formula & space group & case & experiment & functional & calculated Eg [eV] \\
\hline
rock-salt VO & Fm-3m & on the r2SCAN+U structure & - & r2SCANh & 2.88 \\
K2Au2SnS4 & P-1, #2 & on the r2SCAN+rVV10 structure & band gap = 2.78 eV & QSGW & 3.86 \\